Computed values

PBEsol run on (1 1 0) ordered MgIn0.8Al0.2 surface (P4/mmm, #123), 4.5 Å thick layer finished: work function = 3.82 eV